Task: estimate the RPBE//rev-vdW-DF2 result for the reaction CH3C(CH)NCCHN* → CH3C(CH)NC* + HCN* on Co/Si-terminated CoSi(100).
Answer: activation barrier from the adsorbed reactant 1.08 eV

Task: estimate the r2SCAN+rVV10 result for a ferroelectric o-phase (Pca21) Hf0.5Zr0.5O2 (001) layer between two grounded Ti-terminated TiN (111) contacts (8 cation planes thick, ordered alloy, rock-salt TiN strained to fit the film, abrupt single-domain model, polarization counted from cubic fluorite, with 1/2 O added for each outermost cation at its top interface, polarized away from the top interface, planes counted from the interface that the polarization points away from) (remark: not checked against measurements; the film became distorted at an interface).
Answer: density of states at the Fermi level in cation plane 7 0.071 per eV per cation and density of states at the Fermi level in cation plane 8 0.37 per eV per cation

Q: What does r2SCAN ΔSCF on r2SCAN+rVV10 geometries give for an O atom (in C8H10O2Ru; bonded to C, and to 2 W of the surface) of the adsorbed product of the step Ru(dmbd)(CO)3 → Ru(dmbd)(CO)2* + CO* (dmbd = 2,3-dimethylbutadiene) on clean W(110) (coverage 0.88 per nm²) (remark: its lab check passed, but had no case like this; the product may have lower forms)?
A: The core-level O 1s binding energy (from the Fermi level, calibrated to one measured line) is 531.44 eV.

Task: estimate the rev-vdW-DF2 result for RuF2 adsorbed on Ru(0001).
Answer: net Bader charge on the adsorbate -0.47 e, work function change on adsorption (one adsorbate per 1.02 nm²) 0.73 eV and highest harmonic wavenumber of the adsorbate 603 cm-1

Task: estimate the RPBE//rev-vdW-DF2 result for an adlayer of atomic Cl on Al-terminated Al3Ti(110) (1.4 nm² cell) (remark: not checked against measurements; lies above a mixture of thinner and denser layers in rev-vdW-DF2).
Answer: mean formation energy per adsorbate (5.7 per nm², against Cl2(g)) -1.92 eV

Q: What does r²SCAN give for the (0001) intrinsic stacking fault with ...ABABCBCB... stacking in gallium mononitride (GaN) [P6_3mc] (under 3% tensile strain along the plane's normal, counting the work against that constant stress)?
A: The expansion normal to the fault is 0.004 Å and the step in an electron's potential energy across the fault (going towards the cation face) is -0.067 eV.

Q: What does harmonic transition-state theory on RPBE//rev-vdW-DF2 give for NH2NH* → NH2* + NH* on Rh(111)?
A: The log10 of the forward rate constant in s⁻¹ (200 °C) is 7.1, the log10 of the forward rate constant in s⁻¹ (300 °C) is 8.3, the log10 of the forward rate constant in s⁻¹ (400 °C) is 9.1 and the log10 of the backward rate constant in s⁻¹ (300 °C, per site at unit coverages) is -2.8.

Task: estimate the optB88-vdW//rev-vdW-DF2 result for SiHCl3* → SiCl3* + H* on Mo(321) (remark: the same calculation in rev-vdW-DF2 missed its lab check; the path may rise further; it probably has a faster way to split; only an estimate, as no saddle converged; further bonds break past the saddle).
Answer: activation barrier from the adsorbed reactant 0.12 eV and energy of the transition state relative to the gas-phase reactant -0.79 eV

Task: estimate the ωB97X-D3(BJ) result for the gas-phase reaction Si(OCH3)3(CH2CH2CH3) + SiH(OSiH3)3 → SiH(OCH3)2(CH2CH2CH3) + Si(OCH3)(OSiH3)3 (second reactant: a molecular model of a hydride; surface modeled: silica).
Answer: reaction entropy at 298 K and 1 bar 22.3 J/(mol K) and zero-point contribution to the reaction enthalpy -2.0 kJ/mol

Q: What does RPBE//r2SCAN+rVV10 give for the removal of one surface atom as ZnF2(g) on OH-terminated amorphous InGaZnO4 (restructured, HF uptake of 5.2 molecules nm⁻²) (1.16 nm² cell) (remark: not checked against measurements; a rebuilt layer, which a real surface needn't reach; an upper bound; one patch of a glass that a learned potential made)?
A: The removal energy (at the easiest site found, with any ligands taken from the surface) is 1.76 eV.

Q: What does r2SCAN on r2SCAN+rVV10 geometries give for a surface Ti atom (bonded to 8 Si, and to Cl and Al of the adsorbate; 0.1 Å above the adsorbate-free surface's top heavy atom) beside intact adsorbed AlCl3 on clean C54-TiSi2(001) (coverage 0.64 per nm²) (remark: the thin slab distorts; the surface is metastable, as it has a lower form; at best metastable, as a reacted form is lower; a bond of the surface opens)?
A: The Bader charge of Ti (ground state) is 1.35 e and the Bader charge of Ti (with the core hole, counting its charge) is 0.95 e.

Q: What does HSE06 give for gold adatom on free-standing single-layer 1T-PtSe2 (remark: such sites, shapes and spins missed their lab check)?
A: The net spin moment (charge +1) is 0.0 μB, the distance from the Au atom to its nearest neighbour, Se (charge +1) is 2.70 Å, the height of the Au atom above the sheet's outer atomic plane (charge +1) is 1.75 Å, the Bader charge of the Au atom (charge +1) is 0.22 e, the net spin moment (charge 0) is 1 μB and the distance from the Au atom to its nearest neighbour, Se (charge 0) is 2.74 Å.

Task: estimate the PBEsol + dilute-defect thermodynamics result for a Cu vacancy (VCu) in copper dialuminide (CuAl2) [I4/mcm] (remark: not checked against measurements).
Answer: effective formation energy at low temperature (stoichiometric crystal) 0.89 eV

Q: What does ωB97M-V//r2SCAN+rVV10 give for H2Se adsorbed on amorphous SiO2 with 4.1 OH per nm² (coverage 0.69 per nm², intact) (remark: the same calculation in r2SCAN+rVV10 missed its lab check; one small patch, and a learned potential made the glass; the surface is metastable, as it has a lower form)?
A: The adsorption energy (negative if bound) is -0.47 eV.

Q: What does HSE06 on r2SCAN geometries give for a Ga atom (bonded to 4 O; 2.11 Å from the defect) at an O vacancy holding one H (charge +1; as H on metal; the missing O was bonded to 2 Ga and 1 Zn; nearest metals Ga at 1.7 Å, Zn at 1.9 Å, Ga at 2.1 Å, Ga at 2.9 Å and In at 3.5 Å) in amorphous InGaZnO_x (In/Ga/Zn molar ratio 1/3/2) (remark: such values missed their lab check; a learned potential made the glass)?
A: The quadrupole coupling C_Q of ⁷¹Ga is 25.3 MHz.

Task: estimate the r2SCAN ΔSCF result for a Ga atom (neighbours O at 1.88, 1.89, 1.95, 2.01 and 2.08 Å; nearest metal Zn at 2.80 Å) in amorphous InGaZnO_x (In/Ga/Zn molar ratio 2/2/1) (defect-free, quenched sample 6) (remark: not checked against measurements; a learned potential made the glass).
Answer: core-level Ga 2p binding-energy shift (relative to its element's mean in the defect-free film) -0.11 eV

Q: What does CCSD(T)//ωB97X-D3(BJ) give for the vapor-phase conversion of Ru(CO)3 into Ru(SiH2Cl)Cl(CO)3 via SiH2Cl2 oxidative addition (remark: the same calculation in ωB97M-V missed its lab check on transition metals' reaction enthalpies)?
A: The reaction enthalpy at 298 K is -175.5 kJ/mol.

Task: estimate the r²SCAN result for Ba at the Hf position (BaHf) in monoclinic hafnium(IV) oxide (charge -2) (remark: such values missed their lab check).
Answer: initial-state O 1s binding-energy shift from the perfect crystal (one atom 2.4 Å from the defect's centre, the 3rd highest in value of 3 sorts there) -1.08 eV, initial-state O 1s binding-energy shift from the perfect crystal (one atom 2.4 Å from the defect's centre, the 2nd highest in value of 3 sorts there) -0.91 eV, initial-state O 1s binding-energy shift from the perfect crystal (one atom 2.4 Å from the defect's centre, the highest in value of 3 sorts there) -0.80 eV, initial-state O 1s binding-energy shift from the perfect crystal (one atom 2.5 Å from the defect's centre) -0.71 eV, initial-state O 1s binding-energy shift from the perfect crystal (mean over 3 atoms 2.6 Å from the defect's centre) -0.86 eV and initial-state O 1s binding-energy shift from the perfect crystal (one atom 3.5 Å from the defect's centre) -0.23 eV

Task: estimate the r2SCAN + Landauer transport result for the CsCl-type NiAl(110) / about 10 Å of melt-quenched Ta2N / CsCl-type NiAl(110) junction (mean of 3 small samples, listed from the bottom up, close-packed rows parallel) (remark: this method missed its lab check on sharp joins of pure metals; a learned potential made the glass; the film is partly ordered).
Answer: specific resistance 3.32 fΩ m²

Task: estimate the rev-vdW-DF2 with HSE06 band edges result for Cl in an interstitial position (Cl_i) in B3 aluminium arsenide (with the pure elements as reservoirs) (remark: a lower state may be missing; not checked against measurements).
Answer: formation energy with Fermi level in mid gap 1.10 eV and most stable charge with Fermi level in mid gap 1 e

Q: What does HSE06 on r2SCAN geometries give for an O atom (bonded to 2 In and 1 Ga; 3.73 Å from the defect) at an O vacancy holding one H (charge +1; as H on metal; the missing O was bonded to 1 In and 2 Ga; nearest metals Ga at 2.1 Å, In at 2.3 Å, Ga at 2.7 Å, Ga at 3.3 Å and In at 3.5 Å) in amorphous InGaO_x (In/Ga = 3/1) (remark: such values missed their lab check; a learned potential made the glass)?
A: The quadrupole coupling C_Q of ¹⁷O is 4.75 MHz.

Q: What does rev-vdW-DF2 give for TiHCpCl2 adsorbed on Al-terminated γ-TiAl(110)?
A: The longest C-C bond length within the adsorbate is 1.43 Å, the longest Ti-Cl bond length within the adsorbate is 2.58 Å and the Ti-H bond length within the adsorbate is 2.13 Å.

Task: estimate the transition-state theory on rev-vdW-DF2//r2SCAN+rVV10 result for the reaction O-H* + Ru(EtCp)2 → O-Ru(EtCp)* + EtCpH (Ru(EtCp)2 = bis(ethylcyclopentadienyl)ruthenium) at a full inhibitor layer of acetylacetone (enol) (bound by Hacac + OH* → C5H7O2* + H2O; 3.1 per nm²), less one molecule per cell, on amorphous Ta2O5 with 4.7 OH per 100 Å² of surface (1.27 nm² cell, gas at 10 Pa) (remark: not checked against measurements; a lower path may exist; one patch of a glass that a learned potential made; the slab has a lower form; with estimated vibrations).
Answer: Arrhenius activation energy of the reaction from the adsorbed state (250 °C) 2.41 eV, log10 of the rate constant of the reaction from the adsorbed state in s⁻¹ (250 °C) -11.2, log10 of the reverse rate constant in s⁻¹ (250 °C) 2.2 and log10 of the reaction probability per collision (250 °C) -21.2

Task: estimate the CCSD(T)//ωB97X-D3(BJ) result for gaseous triazole (name: 1,2,4-triazole).
Answer: vertical ionization energy 10.42 eV and adiabatic ionization energy 9.94 eV

Q: What does ωB97M-V//ωB97X-D3(BJ) give for the prereaction complex for MoCl5(g) + Si(OCH3)(OSiH3)3(g) → Mo(CH3O)Cl4(g) + SiCl(OSiH3)3(g) (doublet; second reactant: a molecular model of a methoxy group; surface modeled: silica) (remark: not checked against measurements)?
A: The enthalpy at 298 K relative to the separated reactants is -66.1 kJ/mol.

Q: What does r2SCAN on r2SCAN+rVV10 geometries give for an F atom (in C4F5; bonded to C; F-C 1.36 Å) of reacted hexafluorobutadiene (split into C4F5 (on Si) and F (on Si)) on Si(100)-2×1 surface saturated with H–Si–Si–OH dimers, all oriented the same way within a row (coverage 0.85 per nm²) (remark: other products may be lower)?
A: The Bader charge of F (ground state) is -0.67 e, the Bader charge of F (with the core hole, counting its charge) is 0.04 e and the adsorbate's gain of Bader electrons with the core hole (which overstates the charge transfer) is 0.14.

Task: estimate the r2SCAN-D4//ωB97X-D3(BJ) result for the gas-phase dissociative electron attachment e⁻ + GaMe2F → GaMe2 + F⁻ (remark: not checked against measurements).
Answer: thermochemical threshold energy at 0 K 2.49 eV

Task: estimate the r2SCAN-D4//ωB97X-D3(BJ) result for the gas-phase dissociation HfCp(NH2) → Hf(NH2) + Cp (remark: not checked against measurements).
Answer: bond dissociation energy at 0 K 4.32 eV

Task: estimate the HSE06+D3(BJ) result for an O dangling bond (backed by one Al) near the interface of amorphous Al2O3 on monolayer WSe2 (1.0 Å into the amorphous Al2O3 from interface 2) (remark: one site in one model; a metastable level; not converged with the cell's size; this method missed its lab check).
Answer: transition level above valence band of monolayer WSe2 (+1/0) 0.03 eV, transition level below conduction band of monolayer WSe2 (+1/0) 1.72 eV, transition level above valence band of amorphous Al2O3 (+1/0) 2.25 eV and transition level below conduction band of amorphous Al2O3 (+1/0) 3.19 eV

Task: estimate the ωB97M-V/SMD//B3LYP-D4 result for the aqueous cleavage of the Ga-As bond of GaCl2(H2O)-AsH2 (a cluster model of GaAs) by HCl (3 further explicit waters, etchant at 1 mol/L, its parts already together, a path on which the metal first binds the new group) (remark: this method missed its lab check; includes the metal's uptake of water; the metal may hold too few waters).
Answer: Gibbs energy of the reactant complex relative to the separated reactants (25 °C) 6.2 kJ/mol, Gibbs energy of the first transition state relative to the separated reactants (Ga-Cl forms, 25 °C) 42.4 kJ/mol, Gibbs energy of the first intermediate relative to the separated reactants (with the bond whole and a new group other than water on the metal, 25 °C) -16.3 kJ/mol, Gibbs energy of the second transition state relative to the separated reactants (H transfer, 25 °C) 32.9 kJ/mol, Gibbs energy of the second intermediate relative to the separated reactants (with the bond whole and a new group other than water on the metal, 25 °C) -1.3 kJ/mol and Gibbs energy of the product complex relative to the separated reactants (25 °C) -25.5 kJ/mol

Task: estimate the transition-state theory on rev-vdW-DF2//r2SCAN+rVV10 result for AsH3 adsorbed on a-Si2N2O with NH2, OH and NH surface densities of 1.7, 3.4 and 3.4 nm⁻² (1.18 nm² cell) (remark: not checked against measurements; one patch of a glass that a learned potential made; the slab has a lower form).
Answer: log10 of the rate constant of molecular desorption in s⁻¹ (150 °C) 12.9

Task: estimate the HSE06 on r2SCAN+rVV10 geometries result for the 180° domain wall parallel to (21-30) in LiI (wurtzite, P6_3mc) (an IDB* with a kink every 2½ cells, whose step moves those kinks, at +3% biaxial strain across the polar axis) (remark: not checked against measurements; small changes of the gap are unreliable).
Answer: calculated band gap (of a single domain, on the supercell's k-mesh) 5.17 eV, calculated band gap (with the walls, on the supercell's k-mesh) 5.16 eV, valence band edge relative to a single domain's 0.02 eV and conduction band edge relative to a single domain's 0.00 eV